First-principles data

- Ag1 Al1 Se4 Sn1 (I-4), (001)-oriented surface: r2SCAN surface energy σ 0.5 J/m2
- Li1 O4 Sc3 (I4/mmm), (105)-oriented surface: r2SCAN WF 2.6 eV
- Ho2 Mn2 O7 (P2_1), (001)-oriented surface: r2SCAN+U E_ads(H) on an anion -1.72 eV
- ordered AlSb0.5As0.5 (P6_3mc): r2SCAN+rVV10 net spin moment 0.0 μ_B/atom
- B1 Be4 P1 S4 (R3m): HSEsol theoretical direct band gap 4.38 eV, crystallographic density Dx 2.53 g/cc, formation energy ΔEcp relative to the most competing phases 89 meV/atom
- Ca3YCu3O6Cl2 (I4mm): r2SCAN+rVV10 enthalpy of formation -2.3 eV per atom
- Ga2SbSe (P-3m1): r2SCAN+D4 crystallographic density Dx 5.25 g/cc, formation energy ΔEcp relative to the most competing phases 112 meV/atom, electronic density of states at the Fermi level N(EF) 0.06 per eV per atom
- Be1 Mg1 Se2 (Pna2_1), (010)-oriented surface: r2SCAN surface energy σ 0.4 J/m2
- Be3 Cd1 S5 Zn1 (P1): r2SCAN+rVV10 theoretical Eg 3.6 eV
- VW (Fd-3m), (210) surface: r2SCAN WF 4.2 eV
- Ba4 Mn5 O18 Rb2 Te1 (P-3m1): r2SCAN+U volume 14 Å^3/atom
- Lu1 Ru4 Sc2 W1 (R-3m), (11-20)-oriented surface: r2SCAN surface energy σ 2.3 J/m2
- C1 Co2 Ta4 (Fd-3m): r2SCAN crystallographic density Dx 14.43 g/cc, formation energy ΔEcp relative to the most competing phases 22 meV/atom, cohesive energy Ec 7.38 eV per atom, electronic density of states at the Fermi level N(EF) 0.58 per eV per atom
- ordered In0.5Ga0.5F2 (Pnma): r2SCAN enthalpy of formation -2.6 eV per atom
- Cd12 La1 N1 Te15 Zn3 (R3m): HSEsol net spin moment 0.0 μ_B/atom
- O6 Sn3 W1 (R-3m): r2SCAN enthalpy of formation -1.6 eV per atom
- B6 Li1 N4 (P-3): r2SCAN crystallographic density Dx 1.89 g/cc, cohesive energy Ec 6.15 eV per atom, electronic density of states at the Fermi level N(EF) 0.077 per eV per atom
- Ca2 Ge4 O9 (P-1): r2SCAN crystallographic density Dx 4.05 g/cc, formation energy ΔEcp relative to the most competing phases 57 meV/atom, cohesive energy Ec 5.21 eV per atom
- As4 Ni3 Os1 Se4 (P1), (100)-oriented surface, slab: large: BEEF-vdW, on RPBE's structures E_ads(H) from BEEF-vdW 0.11 eV, E_ads(S) from BEEF-vdW 0.17 eV, ΔE_H* − ΔE_S* from BEEF-vdW -0.06 eV
- Ga3Al2O6(AsO4) (C2/m): r2SCAN+rVV10 enthalpy of formation -2.3 eV per atom
- Al1 Be2 Cu1 O4 (P-3m1), (11-20)-oriented surface: r2SCAN surface energy σ 1.5 J/m2
- Ni1 Ta1 (Pmma), (100)-oriented surface: r2SCAN surface energy σ 2.6 J/m2
- B2AsP (Pna21): r2SCAN shear modulus G 156 GPa, E 351 GPa
- Hf1 O8 Pb3 (P2): r2SCAN+rVV10 net spin moment 0.0 μ_B/atom
- Ge1 P3 Rb1 Si1 Sn1 (Pnma): r2SCAN+rVV10 B0 22 GPa
- Gd1 Hg10 Li1 S8 Se4 (P1), (001)-oriented surface: r2SCAN+rVV10 surface energy σ 0.4 J/m2
- Mo6 Se7 (R3): r2SCAN B0 27 GPa
- Cr7 Ge1 Hf1 N32 Zn23 (Cm), (001)-oriented surface, treated as non-magnetic: r2SCAN surface energy σ 1.1 J/m2
- Cr1 Li1 O4 Si1 (P4_122), element: Li, temperature: 1000, vacancies: 4: PET-OMat corrected by r2SCAN+U, by classical dynamics (remark: perhaps an upper limit) log10 Li self-diffusivity (or upper limit) in MD simulations with a DFT-corrected force field at T = 1000 K and 4% Li-site vacancy concentration -6.29 cm²/s
- NiSi3 (P21/m): r2SCAN+rVV10 enthalpy of formation -0.2 eV per atom
- TaMoN2 (P-6m2): r2SCAN shear modulus G 186 GPa, E 477 GPa
- Be2 C5 Si4 (P4_2/nmc): r2SCAN net spin moment 0.0 μ_B/atom